{"formula": "cubic Li2AgSb", "sg": "F-43m", "case": "gap: HSE06, wavelength: 365, period: 100, width: 30, height: 150", "xc": "an index that was given by hand", "remark": "with an index that was given by hand", "WGP transmission T (λ = 365 nm) [%]": 58, "film refractive index at 365 nm": 4.01, "extinction coefficient k of the film at 365 nm": 2.48}
{"formula": "orthorhombic TaNb2VIr4Ge4", "sg": "Pmm2", "xc": "Meep, on r2SCAN with the gap of HSE06", "WGP transmission T (λ = 365 nm) [%]": 58}
{"formula": "monoclinic RhSbAs", "sg": "P21/c", "case": "gap: HSE06, wavelength: 365, period: 100, width: 30, height: 150", "xc": "an index that was given by hand", "remark": "with an index that was given by hand", "WGP transmission T (λ = 365 nm) [%]": 58, "film refractive index at 365 nm": 4.02, "extinction coefficient k of the film at 365 nm": 2.49}
{"formula": "rhombohedral Co4RuBe20Al4Si", "sg": "R3m", "xc": "Meep, on r2SCAN with the gap of HSE06", "WGP transmission T (λ = 365 nm) [%]": 58}